Simulation summary

## Se1 Zn1 in F-43m, 30° Shockley partial dislocation, Burgers vector 1/6⟨112⟩, line along ⟨110⟩, glide plane (111), core structure: glide set, unreconstructed, dipole array with cores 19 Å apart
HSE06 on r2SCAN geometries results
remark: the same calculation in r2SCAN missed its lab check
relative core energy ΔE$_{core}$ (vs the r2SCAN ground-state core, mean of Se and Zn cores): 0.001 eV/Å

## BAs in F-43m, 90° Shockley partial, Burgers vector 1/6⟨112⟩, line along ⟨110⟩, glide plane (111), core structure: glide set, with the single-period reconstruction, dipole array with cores 16 Å apart
dielectric-dependent r2SCAN hybrid on r2SCAN geometries results
remark: the same calculation in r2SCAN missed its lab check; the cell has little or no gap, so it may not be converged; an electronic state is unsure
relative core energy ΔE$_{core}$ (vs the r2SCAN ground-state core, mean of As and B cores): 0.066 eV/Å

## Ga1 Sb1 in F-43m, 30° Shockley partial dislocation, Burgers vector 1/6⟨112⟩, line along ⟨110⟩, glide plane (111), core structure: Ga core: glide set, with its core atoms paired along the line; Sb core: glide set, unreconstructed, dipole array with cores 21 Å apart
r²SCAN results
remark: this method missed its lab check; the cell has little or no gap, so it may not be converged; the structures' cores lie at unlike spacings
relative core energy ΔE$_{core}$ (vs the r2SCAN ground-state core, mean of Ga and Sb cores): 0.044 eV/Å

## AlAs in F-43m, perfect screw dislocation, Burgers vector 1/2⟨110⟩, line along ⟨110⟩, core structure: glide set, reconstructed with a double period, dipole array with cores 20 Å apart
r²SCAN results
remark: this method missed its lab check
dislocation core energy difference from the r2SCAN lowest-energy core reconstruction: 0.029 eV/Å